Computed values

Compound  Symmetry  System  Theory  Remark  Result
Ca2Al2Hf2O9  Pbcn  Sc_Hf center  r2SCAN with HSE06 band edges  -  number of unpaired electrons in the +2 charge state 1; number of unpaired electrons in the +1 charge state 0.00; number of unpaired electrons in the 0 charge state 1; number of unpaired electrons in the -1 charge state 0.00
Ag3Hf2F14 (110) surface  P-1  F-terminated, with Ag beneath, from the bulk band edges  HSE  -  conduction band minimum below the vacuum level 6.39 eV
TlTbSe2 (10-14) surface  R-3m  Se-terminated, with TlTb beneath, from the bulk band edges  HSE  4f levels left out  ionization energy 4.26 eV
Nb5Ge1.5Ga1.5  I4/mcm  random-alloy phase  r²SCAN  -  formation energy from the elements -0.48 eV per atom
rutile SnO2  P42/mnm  Al on Sn's site next to a vacancy of O  PBE0  -  binding energy (energy cost of separating the pair) for Al_Sn^{×} + V_O^{••} ⇌ (Al_Sn–V_O)^{••} 0.79 eV; binding energy (energy cost of separating the pair) for Al_Sn′ + V_O^{••} ⇌ (Al_Sn–V_O)^{•} 1.46 eV
BaMg2F6 (100) surface  P4/mmm  terminated by half a layer of BaF2, with Mg2F4 beneath, from the bulk band edges  r²SCAN  -  ionization energy 7.84 eV
Sr3P14  P21/c  H_i center, under the most favorable growth conditions for the defect  r2SCAN with HSE06 band edges  -  ΔHf (EF = E_VBM + Eg/2) 1.22 eV
ZrSn2  Fddd  dilute Ba dopant  r²SCAN  it replaces Zr  enthalpy of solution at saturation 3.46 eV; volume change 28.8 Å³ per solute atom
C6H8Cl2CuN2 (20-1) surface  C2/m  Cl-terminated, with 2 H beneath, from the bulk band edges  HSE  -  ionization energy 8.08 eV
stannite Cu2ZnSnSe4  -  H_i center  r2SCAN with HSE06 band edges  -  transition level ε(+1/0) measured from the VBM 0.60 eV; transition level ε(+1/0) measured down from the CBM 0.01 eV
BaMgO2  P4/nmm  Ba_i center  r2SCAN with HSE06 band edges  further charges may be stable  number of unpaired electrons in the +2 charge state 0.00; number of unpaired electrons in the +1 charge state 1
Al7BN8  Cm  Si_B center, under the most favorable growth conditions for the defect  r2SCAN with HSE06 band edges  -  ΔHf (EF = E_VBM + Eg/2) -2.48 eV
LiGeBO4  I-4  V_Li center  r2SCAN with HSE06 band edges  further charges may be stable  number of unpaired electrons in the 0 charge state 1; number of unpaired electrons in the -1 charge state 0.00
YPtP (10-10) surface  P-6m2  P-terminated, with Pt beneath  r²SCAN  -  work function φ 5.65 eV
perovskite YScO3  -  H_i center  DD-RSH-CAM  further charges may be stable  transition level ε(+1/−1) measured from the VBM 4.91 eV; transition level ε(+1/−1) measured down from the CBM 2.82 eV
La2PdGa7 (001) surface  P4mm  Ga-terminated, with 2 Ga beneath  r²SCAN  -  work function φ 4.46 eV